* Pca2_1 Hf0.5Zr0.5O2 (011) slab in vacuum (8 cation layers), polar axis: c, cation order: alternating Hf/Zr planes, cell: 1×2 (75 Å²), adsorbates per cell: 1 OH⁻ (positive face) and 1 H⁺ (negative face): r²SCAN+rVV10 (remark: not checked against measurements; includes the effect of the field from its faces' net charge) surface excess stress per side of the slab, parallel to the 5.25 Å cell axis (negative if compressive) -0.42 N/m, surface excess stress per side of the slab, at right angles to the 5.25 Å cell axis (negative if compressive) 3.64 N/m, absolute off-diagonal in-plane component of the excess stress tensor per face, with one axis along the 5.25 Å cell edge 0.26 N/m